Calculated properties

tetragonal MgGeO₂ in P4/nmm
functional: GGA-PBE
remark: doubtful
harmonic mean of the directional hole effective masses: 1.346 mₑ

tetragonal Pb₂HfTiO₆ in P4mm, +1.5% biaxial strain in the (100) plane
functional: PBEsol+U
harmonic mean of the directional hole effective masses: 0.541 mₑ
strain energy: 4.077 meV/atom
mean biaxial stress (tension positive): 3.164 GPa

SiO2 in P1, +2% biaxial strain in the (001) plane
functional: GGA-PBEsol
remark: doubtful
harmonic mean of the directional hole effective masses: 4.913 mₑ

monoclinic SnGeO₃ in C2/m
functional: vdW-DF-cx
harmonic mean of the directional hole effective masses: 0.477 mₑ

zinc-blende aluminum antimonide, on the lattice of GaSb
functional: GGA-PBEsol
harmonic mean of the directional hole effective masses: 0.160 mₑ
expt.: unstrained AlSb (zincblende, F-43m): hole mass = 0.4 m_e (300 K)

Pb₃GeSSe₂Te, ultrathin sheet
functional: GLLB-SC
remark: doubtful
harmonic mean of the directional hole effective masses: 0.235 mₑ

orthorhombic Na₆Cl₅Br in Cmmm, -1.5% biaxial strain in the (010) plane
functional: LDA
harmonic mean of the directional hole effective masses: 1.223 mₑ

tetragonal BaSrHfTiO₆ in P4/nmm, -1.5% biaxial strain in the (001) plane
functional: r²SCAN
remark: doubtful
harmonic mean of the directional hole effective masses: 1.392 mₑ

LiBiO3 in R-3c
functional: GGA-PBE
remark: doubtful
harmonic mean of the directional hole effective masses: 0.713 mₑ

hafnium disulfide, ultrathin sheet, +0.75% biaxial strain in its plane
functional: GGA-PBEsol
harmonic mean of the directional hole effective masses: 0.242 mₑ
strain energy: 0.830 meV/atom
average in-plane stress (tensile positive): 0.723 N/m

CdZn5S6 in R3m, +2% uniaxial strain along [0001], other dimensions held
functional: GGA-PBEsol
harmonic mean of the directional hole effective masses: 0.538 mₑ
strain energy: 3.120 meV/atom
axial stress under uniaxial loading (tensile positive): 2.699 GPa

rhombohedral Na₂SnWO₆ in R-3
functional: r²SCAN
harmonic mean of the directional hole effective masses: 3.132 mₑ

trigonal GaAlAs₂ in P3m1
functional: GGA-PBEsol
harmonic mean of the directional hole effective masses: 0.172 mₑ

BaCdAsF in P4/nmm, +3% uniaxial strain along [001], other dimensions held
functional: GGA-PBEsol
harmonic mean of the directional hole effective masses: 0.341 mₑ
strain energy: 3.354 meV/atom
axial stress under uniaxial loading (tensile positive): 1.758 GPa

tetragonal Ga₄PNSb₂ in I-4
functional: PBEsol+D3(BJ)
remark: doubtful
harmonic mean of the directional hole effective masses: 0.993 mₑ

BiSb₅Se₉, ultrathin sheet, +2.4% uniaxial strain in its plane, at right angles to a shortest lattice vector, other dimensions held
functional: WC
remark: doubtful
harmonic mean of the directional hole effective masses: 0.653 mₑ

tetragonal CsPbFBr₂ in P4/mmm, -2.25% uniaxial strain along [110], other dimensions held
functional: LDA
harmonic mean of the directional hole effective masses: 0.144 mₑ
strain energy: 2.589 meV/atom
axial stress under uniaxial loading (tensile positive): -1.006 GPa

Al2O3 in Pna21, +1% biaxial strain in the (001) plane
functional: r²SCAN
remark: doubtful
harmonic mean of the directional hole effective masses: 2.600 mₑ

trigonal Pb₃SSeTe in P3m1
functional: GGA-PBEsol
remark: doubtful
harmonic mean of the directional hole effective masses: 0.106 mₑ

orthorhombic NbW₂ReS₈ in Pmm2, +0.8% uniaxial strain along [001]
functional: GGA-PBEsol
harmonic mean of the directional hole effective masses: 0.706 mₑ

orthorhombic tantalum pentoxide in Cmmm, -1.6% biaxial strain in the (001) plane
functional: LDA
harmonic mean of the directional hole effective masses: 2.060 mₑ
strain energy: 14.99 meV/atom
mean biaxial stress (tension positive): -11.04 GPa

rock-salt barium oxide in Fm-3m, at 2 GPa
functional: GGA-PBEsol
harmonic mean of the directional hole effective masses: 0.940 mₑ

2H-silicon carbide, -2.25% uniaxial strain along [11-20]
functional: GGA-PBE
harmonic mean of the directional hole effective masses: 0.691 mₑ
expt.: unstrained SiC (4H, P63mc): hole mass = 1 m_e (300 K)

trigonal Mo₂S₂SeTe in P3m1, -1.2% biaxial strain in the (0001) plane
functional: LDA
harmonic mean of the directional hole effective masses: 0.835 mₑ
strain energy: 4.497 meV/atom
mean biaxial stress (tension positive): -3.106 GPa